[HSE06] Al11Sc8La12BO48 (space group #82): volume = 12.7 Å³ per atom
[r2SCAN] AlLiF4 (space group #14): volume = 9.7 Å³ per atom
[r2SCANh] Ca15ScBO48Se15 (space group #1): volume = 13.9 Å³ per atom
[r2SCAN] CuPtNa (space group #74): volume = 16.2 Å³ per atom